Calculations on orthorhombic calcium indium oxide in Pnma with r2SCAN, without spin-orbit coupling, over all directions yield a mean electron mass of 0.29 electron masses.